Relaxed structures from a DFT study of interstitial H at the Cd core of the 30° Shockley partial in CdTe (F-43m)

They can include metastable forms and reference structures, such as a clean host or a free molecule. Learned potentials proposed many of the starting structures, and made any amorphous part.

The defect in the perfect supercell (Cd288HTe288, charge +1), relaxed in r2SCAN:
577
Lattice="24.0947 -22.7167 0 24.0947 22.7167 0 0 0 18.5481" pbc="T T T"
Te 24.094 -19.874 0.005
Cd 26.774 -18.929 0.005
Te 18.739 -16.083 0.006
Te 26.769 -16.092 0.005
Cd 21.417 -15.138 0.006
Cd 29.446 -15.147 0.005
Te 13.385 -12.303 0.005
Te 21.415 -12.302 0.005
Te 29.443 -12.308 0.005
Cd 16.062 -11.356 0.005
Cd 24.093 -11.357 0.005
Cd 32.117 -11.364 0.007
Te 16.061 -8.519 0.004
Te 24.092 -8.519 0.004
Te 32.12 -8.524 0.004
Cd 10.711 -7.573 0.005
Cd 18.738 -7.573 0.004
Cd 26.768 -7.575 0.004
Cd 34.791 -7.578 0.008
Te 10.707 -4.735 0.004
Te 18.738 -4.734 0.004
Te 26.769 -4.736 0.004
Te 34.792 -4.738 0.006
Te 42.846 -4.743 0.025
Cd 5.364 -3.787 0.006
Cd 13.385 -3.79 0.004
Cd 21.415 -3.79 0.004
Cd 29.443 -3.789 0.005
Cd 37.456 -3.783 0.021
Te 13.383 -0.95 0.004
Te 21.416 -0.95 0.004
Te 29.446 -0.95 0.004
Te 5.354 -0.95 0.005
Te 37.477 -0.947 0.006
Te 45.516 -0.939 0.012
Cd 0.011 0.008 0.008
Cd 8.033 -0.003 0.004
Cd 16.061 -0.008 0.004
Cd 24.092 -0.007 0.004
Cd 32.119 -0.001 0.007
Cd 40.137 0.036 0.033
Te 8.028 2.836 0.005
Te 16.06 2.833 0.005
Te 24.094 2.834 0.004
Te 32.125 2.837 0.005
Te 40.152 2.863 0.011
Cd 10.706 3.778 0.004
Cd 18.737 3.773 0.004
Cd 26.771 3.777 0.005
Cd 34.799 3.788 0.007
Cd 42.834 3.799 0.011
Te 10.703 6.619 0.005
Te 18.737 6.617 0.005
Te 26.774 6.618 0.007
Te 34.802 6.625 0.005
Cd 21.421 7.536 0.011
Cd 13.379 7.556 0.006
Cd 29.451 7.566 0.005
Cd 37.477 7.577 0.006
Te 13.377 10.4 0.006
Te 21.434 10.382 0.031
Te 29.45 10.406 0.006
Cd 16.055 11.32 0.01
Cd 24.108 11.345 0.008
Cd 32.129 11.355 0.005
Te 16.048 14.17 0.027
Te 24.098 14.189 0.01
Te 32.127 14.194 0.006
Cd 18.697 15.134 0.044
Cd 26.782 15.139 0.008
Te 26.778 17.978 0.011
Cd 21.427 18.95 0.022
Cd 22.757 -18.926 2.325
Te 22.754 -16.09 2.323
Te 30.784 -16.095 2.323
Cd 17.399 -15.138 2.325
Cd 25.431 -15.144 2.323
Te 17.4 -12.302 2.323
Te 25.429 -12.306 2.323
Te 33.459 -12.311 2.323
Cd 12.046 -11.357 2.322
Cd 20.077 -11.356 2.323
Cd 28.105 -11.361 2.324
Te 12.046 -8.519 2.323
Te 20.077 -8.519 2.323
Te 28.106 -8.522 2.322
Te 36.132 -8.526 2.325
Cd 14.724 -7.573 2.323
Cd 22.753 -7.574 2.323
Cd 30.779 -7.576 2.323
Cd 38.798 -7.574 2.342
Te 6.694 -4.737 2.325
Te 14.723 -4.734 2.323
Te 22.753 -4.735 2.323
Te 30.782 -4.737 2.323
Te 38.816 -4.737 2.324
Cd 9.373 -3.789 2.323
Cd 17.4 -3.79 2.323
Cd 25.43 -3.791 2.322
Cd 33.453 -3.787 2.327
Cd 41.486 -3.782 2.342
Te 17.399 -0.95 2.323
Te 25.432 -0.952 2.322
Te 1.34 -0.947 2.325
Te 9.368 -0.95 2.323
Te 33.461 -0.95 2.324
Te 41.495 -0.946 2.325
Cd 4.021 0.001 2.324
Cd 12.046 -0.005 2.323
Cd 20.077 -0.008 2.323
Cd 28.107 -0.005 2.323
Cd 36.133 0.002 2.326
Cd 44.17 0.01 2.331
Te 4.014 2.838 2.323
Te 12.044 2.835 2.323
Te 20.078 2.833 2.322
Te 28.11 2.834 2.323
Te 36.139 2.839 2.324
Te 44.172 2.843 2.324
Cd 6.692 3.783 2.323
Cd 14.722 3.776 2.324
Cd 22.757 3.769 2.325
Cd 30.785 3.782 2.323
Cd 38.809 3.8 2.333
Te 14.721 6.618 2.323
Te 22.761 6.611 2.329
Te 30.788 6.621 2.323
Te 38.816 6.634 2.326
Cd 9.365 7.565 2.324
Cd 17.399 7.554 2.325
Cd 25.436 7.562 2.324
Cd 33.464 7.571 2.324
Te 17.401 10.398 2.327
Te 25.439 10.405 2.327
Te 33.465 10.409 2.323
Cd 12.038 11.349 2.326
Cd 20.074 11.344 2.331
Cd 28.117 11.352 2.325
Te 20.083 14.188 2.325
Te 28.112 14.192 2.326
Cd 22.761 15.143 2.327
Cd 30.792 15.141 2.324
Te 22.76 17.981 2.327
Cd 25.442 18.934 2.326
Te 24.094 -19.876 4.641
Cd 26.773 -18.93 4.641
Te 18.738 -16.088 4.642
Te 26.769 -16.092 4.641
Cd 21.416 -15.142 4.641
Cd 29.446 -15.147 4.641
Te 13.383 -12.3 4.642
Te 21.415 -12.305 4.641
Te 29.444 -12.309 4.641
Cd 16.061 -11.356 4.641
Cd 24.091 -11.359 4.641
Cd 32.119 -11.364 4.641
Te 16.062 -8.518 4.641
Te 24.091 -8.521 4.641
Te 32.118 -8.524 4.641
Cd 10.71 -7.573 4.641
Cd 18.739 -7.573 4.641
Cd 26.767 -7.575 4.641
Cd 34.788 -7.576 4.641
Te 10.708 -4.735 4.641
Te 18.738 -4.734 4.641
Te 26.768 -4.736 4.641
Te 34.8 -4.737 4.642
Te 42.84 -4.74 4.642
Cd 5.359 -3.787 4.642
Cd 13.386 -3.789 4.641
Cd 21.415 -3.79 4.641
Cd 29.441 -3.789 4.641
Cd 37.47 -3.784 4.642
Te 21.415 -0.951 4.641
Te 29.446 -0.951 4.641
Te 5.354 -0.949 4.641
Te 13.384 -0.95 4.641
Te 37.478 -0.948 4.642
Te 45.513 -0.946 4.642
Cd 0.004 0.006 4.642
Cd 8.033 -0.003 4.641
Cd 16.061 -0.007 4.641
Cd 24.093 -0.011 4.641
Cd 32.12 -0.002 4.642
Cd 40.151 0.005 4.642
Te 8.029 2.836 4.641
Te 16.061 2.834 4.641
Te 24.097 2.828 4.642
Te 32.123 2.836 4.642
Te 40.156 2.84 4.642
Cd 10.706 3.779 4.641
Cd 18.739 3.772 4.641
Cd 26.772 3.779 4.642
Cd 34.797 3.786 4.642
Cd 42.831 3.793 4.642
Te 10.704 6.62 4.641
Te 18.741 6.615 4.641
Te 26.774 6.619 4.642
Te 34.802 6.624 4.642
Cd 13.381 7.56 4.641
Cd 21.417 7.558 4.642
Cd 29.451 7.566 4.642
Cd 37.474 7.581 4.642
Te 13.381 10.403 4.641
Te 21.42 10.403 4.642
Te 29.453 10.406 4.642
Cd 16.053 11.344 4.641
Cd 24.098 11.35 4.642
Cd 32.13 11.355 4.642
Te 16.064 14.188 4.641
Te 24.095 14.192 4.642
Te 32.126 14.194 4.642
Cd 18.737 15.137 4.642
Cd 26.777 15.141 4.642
Te 26.773 17.98 4.642
Cd 21.42 18.937 4.642
Cd 38.798 -7.575 6.94
Cd 41.486 -3.782 6.943
Cd 22.757 -18.926 6.958
Te 22.754 -16.09 6.96
Te 30.784 -16.095 6.96
Cd 17.399 -15.139 6.958
Cd 25.431 -15.144 6.959
Te 17.4 -12.302 6.96
Te 25.429 -12.306 6.959
Te 33.459 -12.311 6.959
Cd 12.046 -11.357 6.961
Cd 20.077 -11.356 6.959
Cd 28.105 -11.361 6.959
Te 12.046 -8.519 6.96
Te 20.077 -8.519 6.96
Te 28.106 -8.522 6.96
Te 36.131 -8.527 6.958
Cd 14.724 -7.573 6.96
Cd 22.753 -7.574 6.96
Cd 30.779 -7.576 6.96
Te 6.694 -4.737 6.959
Te 14.723 -4.734 6.96
Te 22.753 -4.735 6.96
Te 30.782 -4.737 6.959
Te 38.816 -4.737 6.959
Cd 9.373 -3.788 6.96
Cd 17.4 -3.79 6.96
Cd 25.429 -3.791 6.96
Cd 33.453 -3.787 6.956
Te 17.399 -0.95 6.96
Te 25.432 -0.952 6.961
Te 1.34 -0.947 6.958
Te 9.368 -0.95 6.96
Te 33.461 -0.95 6.96
Te 41.495 -0.947 6.96
Cd 4.021 0.001 6.959
Cd 12.046 -0.005 6.96
Cd 20.077 -0.008 6.96
Cd 28.107 -0.005 6.96
Cd 36.133 0.002 6.957
Cd 44.17 0.01 6.952
Te 4.014 2.838 6.96
Te 12.044 2.835 6.959
Te 20.078 2.833 6.961
Te 28.11 2.834 6.96
Te 36.139 2.839 6.96
Te 44.172 2.843 6.959
Cd 6.692 3.783 6.959
Cd 14.722 3.776 6.959
Cd 22.757 3.77 6.958
Cd 30.785 3.782 6.96
Cd 38.81 3.799 6.952
Te 14.721 6.618 6.959
Te 22.761 6.611 6.954
Te 30.788 6.621 6.96
Te 38.816 6.633 6.958
Cd 9.365 7.565 6.959
Cd 17.399 7.554 6.957
Cd 25.436 7.562 6.96
Cd 33.464 7.571 6.96
Te 17.401 10.398 6.956
Te 25.439 10.405 6.957
Te 33.465 10.409 6.96
Cd 12.038 11.349 6.956
Cd 20.074 11.343 6.953
Cd 28.117 11.352 6.959
Te 20.083 14.188 6.958
Te 28.112 14.192 6.958
Cd 22.761 15.143 6.956
Cd 30.792 15.141 6.96
Te 22.76 17.982 6.957
Cd 25.442 18.934 6.957
Cd 18.696 15.133 9.239
Te 24.094 -19.875 9.278
Cd 26.774 -18.929 9.277
Te 18.739 -16.084 9.277
Te 26.769 -16.092 9.278
Cd 21.417 -15.138 9.277
Cd 29.446 -15.147 9.277
Te 13.384 -12.303 9.279
Te 21.415 -12.302 9.278
Te 29.443 -12.309 9.277
Cd 16.062 -11.356 9.278
Cd 24.093 -11.357 9.278
Cd 32.117 -11.364 9.275
Te 16.061 -8.519 9.278
Te 24.092 -8.519 9.278
Te 32.12 -8.524 9.278
Cd 10.71 -7.573 9.278
Cd 18.738 -7.573 9.278
Cd 26.768 -7.575 9.278
Cd 34.79 -7.578 9.275
Te 10.707 -4.735 9.279
Te 18.738 -4.734 9.278
Te 26.769 -4.736 9.279
Te 34.791 -4.739 9.277
Te 42.846 -4.744 9.259
Cd 5.364 -3.787 9.277
Cd 13.385 -3.79 9.278
Cd 21.415 -3.79 9.278
Cd 29.443 -3.789 9.278
Cd 37.456 -3.783 9.262
Te 13.383 -0.95 9.278
Te 21.416 -0.95 9.279
Te 29.446 -0.95 9.278
Te 5.353 -0.95 9.278
Te 37.477 -0.947 9.278
Te 45.516 -0.939 9.272
Cd 0.011 0.008 9.275
Cd 8.033 -0.003 9.278
Cd 16.061 -0.008 9.278
Cd 24.092 -0.007 9.279
Cd 32.119 -0.001 9.277
Cd 40.138 0.034 9.252
Te 8.028 2.836 9.278
Te 16.06 2.833 9.277
Te 24.094 2.834 9.279
Te 32.125 2.837 9.279
Te 40.153 2.861 9.273
Cd 10.706 3.778 9.278
Cd 18.737 3.773 9.279
Cd 26.771 3.777 9.278
Cd 34.799 3.788 9.277
Cd 42.834 3.799 9.273
Te 10.703 6.618 9.278
Te 18.737 6.617 9.278
Te 26.774 6.618 9.277
Te 34.802 6.625 9.279
Cd 21.421 7.536 9.273
Cd 13.378 7.556 9.277
Cd 29.451 7.566 9.278
Cd 37.477 7.577 9.278
Te 13.377 10.4 9.276
Te 21.434 10.382 9.253
Te 29.45 10.406 9.278
Cd 16.055 11.319 9.273
Cd 24.108 11.345 9.276
Cd 32.129 11.355 9.279
Te 16.047 14.169 9.256
Te 24.098 14.19 9.274
Te 32.127 14.194 9.277
Cd 26.782 15.139 9.276
Te 26.777 17.978 9.273
Cd 21.428 18.95 9.262
Cd 41.394 -3.703 11.43
Cd 38.798 -7.583 11.541
Te 20.117 14.163 11.531
Cd 22.761 -18.919 11.594
Te 22.755 -16.084 11.596
Te 30.783 -16.095 11.596
Cd 17.399 -15.138 11.596
Cd 25.434 -15.141 11.596
Te 17.4 -12.302 11.597
Te 25.43 -12.304 11.597
Te 33.455 -12.311 11.595
Cd 12.047 -11.357 11.597
Cd 20.077 -11.356 11.597
Cd 28.107 -11.36 11.596
Te 12.046 -8.52 11.597
Te 20.077 -8.518 11.597
Te 28.107 -8.521 11.597
Te 36.133 -8.527 11.597
Cd 14.724 -7.573 11.597
Cd 22.753 -7.573 11.597
Cd 30.781 -7.575 11.596
Te 6.693 -4.737 11.597
Te 14.723 -4.734 11.597
Te 22.754 -4.735 11.597
Te 30.783 -4.736 11.597
Te 38.79 -4.743 11.597
Cd 9.372 -3.789 11.597
Cd 17.4 -3.79 11.597
Cd 25.43 -3.79 11.597
Cd 33.453 -3.785 11.595
Te 25.432 -0.951 11.597
Te 1.339 -0.947 11.596
Te 9.368 -0.95 11.597
Te 17.399 -0.95 11.597
Te 33.46 -0.948 11.597
Te 41.488 -0.892 11.587
Cd 4.022 0.001 11.596
Cd 12.046 -0.006 11.597
Cd 20.077 -0.007 11.597
Cd 28.107 -0.004 11.597
Cd 36.129 0.007 11.59
Cd 44.184 0.027 11.577
Te 4.014 2.838 11.596
Te 12.044 2.834 11.597
Te 20.077 2.834 11.597
Te 28.11 2.835 11.597
Te 36.139 2.842 11.597
Te 44.173 2.856 11.595
Cd 6.693 3.783 11.596
Cd 14.722 3.774 11.596
Cd 22.755 3.774 11.598
Cd 30.785 3.783 11.597
Cd 38.81 3.798 11.595
Te 14.722 6.618 11.595
Te 22.757 6.617 11.599
Te 30.788 6.622 11.597
Te 38.817 6.633 11.597
Cd 9.364 7.564 11.595
Cd 17.399 7.554 11.597
Cd 25.437 7.556 11.595
Cd 33.464 7.571 11.597
Te 17.401 10.405 11.601
Te 25.439 10.4 11.595
Te 33.465 10.409 11.597
Cd 12.033 11.346 11.588
Cd 20.099 11.293 11.561
Cd 28.118 11.35 11.598
Te 28.116 14.191 11.593
Cd 22.814 15.133 11.613
Cd 30.796 15.141 11.595
Te 22.769 17.973 11.576
Cd 25.459 18.933 11.59
Te 24.1 -19.856 13.916
Cd 26.783 -18.92 13.915
Te 18.739 -16.084 13.916
Te 26.772 -16.085 13.915
Cd 21.417 -15.138 13.915
Cd 29.45 -15.144 13.915
Te 13.384 -12.302 13.916
Te 21.415 -12.302 13.915
Te 29.446 -12.305 13.915
Cd 16.062 -11.356 13.915
Cd 24.093 -11.357 13.915
Cd 32.12 -11.362 13.915
Te 16.061 -8.518 13.915
Te 24.092 -8.519 13.915
Te 32.123 -8.522 13.915
Cd 10.71 -7.574 13.915
Cd 18.738 -7.573 13.915
Cd 26.768 -7.574 13.915
Cd 34.792 -7.573 13.915
Te 10.707 -4.735 13.915
Te 18.738 -4.734 13.915
Te 26.769 -4.736 13.915
Te 34.795 -4.735 13.916
Te 42.833 -4.303 13.918
Cd 5.362 -3.787 13.916
Cd 13.386 -3.79 13.915
Cd 21.415 -3.79 13.915
Cd 29.442 -3.788 13.915
Cd 37.454 -3.767 13.917
Te 5.351 -0.95 13.916
Te 21.416 -0.95 13.915
Te 13.383 -0.95 13.915
Te 29.447 -0.95 13.916
Te 37.47 -0.939 13.916
Te 45.524 -0.893 13.916
Cd 0.033 0.033 13.916
Cd 8.032 -0.005 13.915
Cd 16.061 -0.007 13.915
Cd 24.093 -0.008 13.915
Cd 32.119 0 13.916
Cd 40.13 0.027 13.917
Te 8.025 2.833 13.915
Te 16.06 2.834 13.915
Te 24.095 2.833 13.916
Te 32.124 2.838 13.916
Te 40.154 2.856 13.916
Cd 10.703 3.772 13.915
Cd 18.738 3.773 13.915
Cd 26.772 3.778 13.916
Cd 34.798 3.788 13.916
Cd 42.833 3.799 13.916
Te 10.696 6.613 13.915
Te 18.739 6.618 13.916
Te 26.773 6.619 13.916
Te 34.802 6.625 13.916
Cd 13.374 7.538 13.915
Cd 21.416 7.555 13.916
Cd 29.451 7.565 13.916
Cd 37.477 7.578 13.916
Te 13.35 10.383 13.915
Te 21.414 10.405 13.916
Te 29.452 10.406 13.916
Cd 16.015 11.293 13.916
Cd 24.103 11.32 13.916
Cd 32.13 11.355 13.916
Te 15.983 14.163 13.915
Te 24.123 14.17 13.916
Te 32.126 14.194 13.916
Cd 18.738 14.391 13.915
Cd 26.804 15.142 13.916
H 18.729 16.738 13.933
Te 26.773 17.98 13.916
Cd 21.614 19.013 13.917
Cd 22.761 -18.918 16.238
Te 22.755 -16.084 16.235
Te 30.783 -16.095 16.234
Cd 17.399 -15.138 16.235
Cd 25.434 -15.141 16.235
Te 17.4 -12.302 16.234
Te 25.431 -12.304 16.234
Te 33.455 -12.311 16.235
Cd 12.047 -11.358 16.234
Cd 20.077 -11.356 16.234
Cd 28.107 -11.36 16.234
Te 12.046 -8.52 16.234
Te 20.077 -8.518 16.234
Te 28.107 -8.521 16.233
Te 36.134 -8.526 16.233
Cd 14.724 -7.573 16.234
Cd 22.753 -7.573 16.234
Cd 30.781 -7.575 16.234
Te 6.693 -4.737 16.234
Te 14.723 -4.734 16.234
Te 22.754 -4.735 16.234
Te 30.783 -4.736 16.234
Te 38.792 -4.743 16.236
Cd 9.372 -3.789 16.234
Cd 17.4 -3.79 16.234
Cd 25.43 -3.79 16.234
Cd 33.453 -3.785 16.236
Te 17.399 -0.95 16.234
Te 25.432 -0.951 16.234
Te 1.339 -0.947 16.235
Te 9.368 -0.95 16.234
Te 33.46 -0.948 16.235
Te 41.487 -0.89 16.247
Cd 4.022 0.001 16.235
Cd 12.046 -0.006 16.234
Cd 20.077 -0.007 16.234
Cd 28.107 -0.004 16.234
Cd 36.129 0.007 16.242
Te 4.014 2.838 16.235
Te 12.044 2.834 16.234
Te 20.077 2.834 16.234
Te 28.11 2.835 16.234
Te 36.139 2.842 16.235
Te 44.173 2.856 16.236
Cd 6.693 3.783 16.235
Cd 14.722 3.775 16.235
Cd 22.755 3.774 16.233
Cd 30.785 3.783 16.235
Cd 38.81 3.798 16.237
Te 14.722 6.618 16.236
Te 22.757 6.617 16.233
Te 30.788 6.622 16.235
Te 38.817 6.633 16.234
Cd 9.365 7.564 16.235
Cd 17.399 7.555 16.234
Cd 25.437 7.556 16.237
Cd 33.464 7.571 16.234
Te 17.401 10.405 16.231
Te 25.439 10.4 16.238
Te 33.465 10.409 16.234
Cd 12.033 11.347 16.243
Cd 28.118 11.35 16.234
Te 28.116 14.191 16.239
Cd 22.814 15.134 16.22
Cd 30.796 15.141 16.236
Cd 25.46 18.933 16.242
Cd 38.8 -7.582 16.29
Cd 44.184 0.027 16.255
Cd 20.099 11.292 16.272
Te 20.118 14.163 16.301
Te 22.77 17.973 16.257
Cd 41.394 -3.7 16.404
